compound & case & method & remark & defect-induced initial-state Si 2p binding-energy shift for one atom 3.3 Å from the defect center (lower-valued of 2 site types at that distance) [eV] & defect-induced initial-state Si 2p binding-energy shift for one atom 3.3 Å from the defect center (higher-valued of 2 site types at that distance) [eV] & defect-induced Si 2p XPS binding energy shift in the initial-state approximation, averaged over 2 atoms located 3.5 Å from the center of the defect [eV] & defect-induced initial-state Si 2p CLS of a single atom at 3.6 Å from the centre of the defect [eV] & defect-induced initial-state O 1s CLS of a single atom at 3.6 Å from the centre of the defect [eV] & defect-induced initial-state O 1s CLS of a single atom at 3.7 Å from the centre of the defect [eV] \\
\hline
SiO2 on Si(001) & Si dangling bond (backed by three Si, a model of the Pb1 centre) with added NH2 (charge 0; 0.6 Å into the amorphous SiO2 from the interface; nearest its centre are N at 0.3 Å, H at 1.1 Å and H at 1.1 Å) in a stack & PBEsol on HSE06 geometries & atoms' shifts narrowly missed their lab check; one small model of the interface & -0.14 & -0.08 & 0.07 & 0.08 & -0.02 & 0.10 \\